DFT results

| compound | space group | functional | result |
|---|---|---|---|
| Pb16Zr4Ti12O47Se | I4mm | r²SCANh | formation energy -2.5 eV per atom |
| Na₃CdOF₃ | P4/mmm | DFT (r2SCAN) | volume 12 Å³ per atom |